Computed values

α-cristobalite SiO2(101) with 4.9 Q³ silanols/nm², O atom (in C4H12NO3Si; bonded to H and O; donating an H bond to O) of the adsorbed product of the step O-SiH2(NEt2)* + O3 → O-SiH2(NEtCHMe-OOOH)* (earlier: SiH2(NEt2)2 binds at O-H and loses NEt2 as HNEt2), θ = 0.61 nm⁻²; r2SCAN on r2SCAN+rVV10 geometries (remark: the product may have lower forms); ground-state Bader charge of O -0.62 e
clean MgO(100), surface O atom (bonded to 4 Mg, and to N of the adsorbate; 0.6 Å above the adsorbate-free surface's top heavy atom) beside reacted NF3 (split into FN (on Mg and O) and 2 × F (on Mg)), θ = 0.71 nm⁻²; r2SCAN on r2SCAN+rVV10 geometries (remark: other products may be lower); ground-state Bader charge of O -0.84 e
A-type La2O3, Y_La-Si_La associate, charge +1, atom: O with 1 Si at 1.68 Å, 1 Y at 2.28 Å and 2 La at 2.46 to 2.47 Å, 1.7 Å from the defect; r²SCAN; ground-state Bader charge of O -1.55 e; shift in the QTAIM atomic charge of O from its value in the defect-free crystal -0.19 e
ZrO2(-111) (monoclinic, hydroxylated, bridging OH at 4.5 nm⁻²), surface O atom (bonded to Zr, and to S of the adsorbate; accepting an H bond from Cl; 0.4 Å above the adsorbate-free surface's top heavy atom) beside reacted SOCl2 (split into OS (on O and Zr), HCl (with H from the slab, on Zr) and Cl (on Zr)), θ = 0.75 nm⁻²; r2SCAN on r2SCAN+rVV10 geometries (remark: other products may be lower); ground-state Bader charge of O -1.33 e; Bader charge of O with the core hole (hole charge included) -0.79 e
Si(100)-(2×1) with two H atoms per dimer, one at each end, O atom (in Cl2OV; bonded to V) of the adsorbed product of the step Si-H* + VOCl3 → Si-VOCl2* + HCl, θ = 0.85 nm⁻²; r2SCAN on r2SCAN+rVV10 geometries (remark: the product may have lower forms); ground-state Bader charge of O -0.75 e
HfO2(001) (monoclinic, hydroxylated, bridging OH at 7.6 nm⁻²), surface O atom (bonded to 2 Hf; accepting an H bond from N; 0.1 Å below the adsorbate-free surface's top heavy atom) beside reacted Zr(NMe2)4 (turned into C8H26N4Zr (with H2 from the slab, on O)), θ = 0.95 nm⁻²; r2SCAN on r2SCAN+rVV10 geometries (remark: other products may be lower); ground-state Bader charge of O -1.27 e; Bader charge of O with the core hole (hole charge included) -0.77 e
hydroxylated wz-ZnO(0001) (5.6 μ-OH nm⁻²), surface O atom (bonded to 2 Zn, and to Ga of the adsorbate; 0.2 Å above the adsorbate-free surface's top heavy atom) beside the adsorbed product of the step O-H* + GaCl3 → O-GaCl2* + HCl, θ = 0.92 nm⁻²; r2SCAN on r2SCAN+rVV10 geometries (remark: the slab has an unscreened polarization field; the product may have lower forms); ground-state Bader charge of O -1.26 e; Bader charge of O with the core hole (hole charge included) -0.78 e
pristine C54 TiSi2(001), O atom (bonded to C and Ti; one of 2 alike) of intact adsorbed Ti(OiPr)4, θ = 0.64 nm⁻²; r2SCAN on r2SCAN+rVV10 geometries (remark: the thin slab distorts; the surface is metastable, as it has a lower form); ground-state Bader charge of O -1.17 e; Bader charge of O with the core hole (hole charge included) -0.72 e; gain in QTAIM electron population of the adsorbate due to the core hole (exaggerates the charge transfer) 0.65
hydroxylated (111)-oriented slab of bixbyite Y2O3 with 3.1 bridged OH groups per nm², O atom (in C2F3O2; bonded to C, and to Y of the surface) of the adsorbed product of the step OH* + CF3COOH → O2CCF3* + H2O, θ = 0.52 nm⁻²; r2SCAN on r2SCAN+rVV10 geometries (remark: the product may have lower forms; less sure, as electrons probably drifted into a level that the hole pulls down); Bader charge of O with the core hole (hole charge included) -0.71 e; gain in QTAIM electron population of the adsorbate due to the core hole (exaggerates the charge transfer) 0.25
bare W(110) slab, O atom (bonded to H and S) of intact adsorbed MeSO3H, θ = 0.88 nm⁻²; r2SCAN on r2SCAN+rVV10 geometries (remark: at best metastable, as a reacted form is lower); ground-state Bader charge of O -1.31 e; Bader charge of O with the core hole (hole charge included) -0.81 e; gain in QTAIM electron population of the adsorbate due to the core hole (exaggerates the charge transfer) 0.62
amorphous InGaZnO4 with 6.9 OH per nm², surface O atom (bonded to Ga, and to Zr of the adsorbate; 0.3 Å below the adsorbate-free surface's top heavy atom) beside the adsorbed product of the step O-H* + O-Zr(C5H5)(NMe2)2* → (O)2Zr(C5H5)(NMe2)* + HNMe2 (earlier: ZrCp(NMe2)3 binds at O-H and loses NMe2 as HNMe2), coverage 0.86 per nm²; r2SCAN on r2SCAN+rVV10 geometries (remark: one small patch, and a learned potential made the glass; the surface is metastable, as it has a lower form; the product may have lower forms); ground-state Bader charge of O -1.20 e; Bader charge of O with the core hole (hole charge included) -0.75 e
hydroxylated α-Al2O3(0001) termination with 15.3 μ-OH/nm², O atom (in C2CoO2; bonded to C; one of 2 alike) of the adsorbed product of the step O-H* + CoCp(CO)2 → O-Co(CO)2* + CpH, θ = 0.73 nm⁻²; r2SCAN on r2SCAN+rVV10 geometries (remark: the product may have lower forms; less sure, as electrons probably drifted into a level that the hole pulls down); Bader charge of O with the core hole (hole charge included) -0.67 e; gain in QTAIM electron population of the adsorbate due to the core hole (exaggerates the charge transfer) 0.34
amorphous Si2N2O surface bearing 1.7 NH2, 3.4 OH and 3.4 NH nm⁻², O atom (in O2; bonded to O, and to Si of the surface) of reacted O3 (split into O2 (on Si) and H2NO (with NH2 from the slab, with no bond to the surface)), θ = 0.85 nm⁻²; r2SCAN on r2SCAN+rVV10 geometries (remark: one small patch, and a learned potential made the glass; the surface is metastable, as it has a lower form; other products may be lower); ground-state Bader charge of O -0.80 e; Bader charge of O with the core hole (hole charge included) -0.46 e; gain in QTAIM electron population of the adsorbate due to the core hole (exaggerates the charge transfer) 0.35
fluorinated bixbyite-type In2O3(111) with 3.4 F atoms/nm² in bridge sites, O atom (in C5HF6O2; bonded to C, and to In of the surface; one of 2 alike) of reacted hexafluoroacetylacetone (enol) (split into C5HF6O2 (on In) and H (on O)), θ = 0.56 nm⁻²; r2SCAN on r2SCAN+rVV10 geometries (remark: other products may be lower); ground-state Bader charge of O -1.21 e; Bader charge of O with the core hole (hole charge included) -0.74 e; gain in QTAIM electron population of the adsorbate due to the core hole (exaggerates the charge transfer) 0.19; spread of the O 1s initial-state shifts across like atoms (highest minus lowest) 0.06 eV
Ti3AlC(001)/monoclinic HfO2(001)/Ti3AlC(001), O atom (bonded to 3 Hf at 2.01 to 2.12 Å; 2.6 Å from the defect's centre; 3.5 Å into the monoclinic HfO2(001) from the electrode's outer plane) at interstitial O (1.9 Å into the monoclinic HfO2(001) from the electrode's outer plane) in a stack; r²SCAN (remark: one small model of the interface; the stack's own moments are left out); ground-state Bader charge of O -1.33 e; electron gain Δn at the core-hole site (bands within ~1 eV of EF) 0.00
HfZrO4 (Pc), Y on Hf's site next to interstitial H, polar orthorhombic phase, Hf and Zr in alternate (001) planes, charge 0; r²SCAN; Bader charge on a single O atom at 2.9 Å from the defect centre -1.35 e; Bader charge on a single Hf atom at 3.0 Å from the defect centre 2.65 e; Bader charge on a single O atom at 3.1 Å from the defect centre -1.33 e; Bader charge on a single O atom at 3.2 Å from the defect centre -1.35 e; q_Bader(O) averaged over 2 atoms 3.4 Å from the defect center -1.35 e; Bader charge on a single O atom at 3.5 Å from the defect centre -1.33 e
hydroxylated (010) surface of β-Ga2O3 with OH densities of 5.8 nm⁻² (terminal) and 5.8 nm⁻² (bridging), surface O atom (bonded to 2 Ga, and to Ga of the adsorbate; 1.7 Å below the adsorbate-free surface's top heavy atom; one of 2 alike) beside the adsorbed product of the step O-H* + O-GaEt2* → (O)2GaEt* + C2H6 (earlier: GaEt3 binds at O-H and loses Et as C2H6), θ = 0.73 nm⁻²; r2SCAN on r2SCAN+rVV10 geometries (remark: the product may have lower forms); ground-state Bader charge of O -1.28 e; Bader charge of O with the core hole (hole charge included) -0.78 e
clean GaN(10-10), O atom (bonded to C, and to Ga of the surface) of intact adsorbed HCOOH, θ = 1.01 nm⁻²; r2SCAN on r2SCAN+rVV10 geometries (remark: at best metastable, as a reacted form is lower); ground-state Bader charge of O -1.19 e; Bader charge of O with the core hole (hole charge included) -0.69 e; gain in QTAIM electron population of the adsorbate due to the core hole (exaggerates the charge transfer) 0.40
alpha-quartz GeO2 (P3121), Y on Ge's site next to interstitial H, charge 0, atom: O with 1 H at 0.99 Å, 1 Ge at 1.80 Å and 1 Y at 2.30 Å, 1.0 Å from the defect; r²SCAN; ground-state Bader charge of O -1.31 e; shift in the QTAIM atomic charge of O from its value in the defect-free crystal -0.05 e
4H-SiC, S_C-O_C associate, 4H polytype, charge 0, on the C site with 4 Si at 1.89 Å and the C site with 4 Si at 1.88 to 1.90 Å, atom: O with 2 Si at 1.62 to 1.67 Å, part of the defect; r²SCAN; ground-state Bader charge of O -1.66 e
a-Ta2O5 (4.7 OH/nm²), surface O atom (bonded to H and Ta, and to Ta of the adsorbate; level with the adsorbate-free surface's top heavy atom) beside the adsorbed product of the step O-Ta(NMe2)4* + H2O → O-Ta(NMe2)3(OH)* + HNMe2 (earlier: Ta(NMe2)5 binds at O-H and loses NMe2 as HNMe2), θ = 0.79 nm⁻²; r2SCAN on r2SCAN+rVV10 geometries (remark: one small patch, and a learned potential made the glass; the surface is metastable, as it has a lower form; the product may have lower forms); ground-state Bader charge of O -1.26 e; Bader charge of O with the core hole (hole charge included) -0.97 e
bare Ru(0001) slab, O atom (bonded to C and Hf, and to Ru of the surface; one of 3 alike) of intact adsorbed Hf(OEt)4, θ = 0.63 nm⁻²; r2SCAN on r2SCAN+rVV10 geometries; ground-state Bader charge of O -1.18 e; Bader charge of O with the core hole (hole charge included) -0.74 e; gain in QTAIM electron population of the adsorbate due to the core hole (exaggerates the charge transfer) 0.54; spread of the O 1s initial-state shifts across like atoms (highest minus lowest) 0.29 eV